With r2SCAN meta-GGA, we obtain for the rhodium iridium oxide RhIrO$_{4}$ in Cmmm, No. 65 an E$_{form}$ of -0.98 eV per atom. With r2SCAN meta-GGA, we obtain for the Y-Rh-Pd compound Y$_{8}$RhPd$_{2}$ in C2/m, No. 12 an E$_{form}$ of -0.48 eV per atom. Calculations on the rubidium thallium tin selenide RbTlSnSe$_{3}$ in C2/m, No. 12 with r2SCAN+rVV10 yield an E$_{form}$ of -0.73 eV per atom. Calculations on the cesium lutetium manganese selenide CsLuMnSe$_{3}$ in Cmcm, No. 63 with r2SCAN+rVV10 yield an E$_{form}$ of -1.66 eV per atom. With r2SCAN meta-GGA, we obtain for CeBiPuO2 in I4mm an E$_{form}$ of -2.74 eV per atom. Calculations on the thallium manganese neptunium telluride Tl$_{3}$MnNp$_{2}$Te$_{6}$ in C2/m, No. 12 with r2SCAN+rVV10 yield an E$_{form}$ of -0.79 eV per atom. Calculations on the W-Mo-Cr compound W$_{4}$Mo$_{4}$Cr in Fmmm, No. 69 with r2SCAN meta-GGA yield an E$_{form}$ of 0.07 eV per atom. Calculations on the manganese aluminum tungsten oxide MnAlW$_{2}$O$_{8}$ in Pc, No. 7 with r2SCAN+U yield an E$_{form}$ of -2.40 eV per atom. Experiment gives MgGa (I41/a) a formation enthalpy of -26 kJ/mol (referred to solid Mg and solid Ga). Calculations on MgGa in I41/a with r2SCAN meta-GGA yield an E$_{form}$ of -0.17 eV per atom. With r2SCAN+rVV10, we obtain for Ba2Ca2Bi3 in C2/m an E$_{form}$ of -1.09 eV per atom. With r2SCAN meta-GGA, we obtain for the rhodium iridium germanide Rh$_{3}$IrGe$_{4}$ in Pm, No. 6 an E$_{form}$ of -0.51 eV per atom. With r2SCAN+rVV10, we obtain for CuAl$_{2}$(SeO$_{3}$)$_{4}$ in P2$_{1}$/c, No. 14 an E$_{form}$ of -1.50 eV per atom.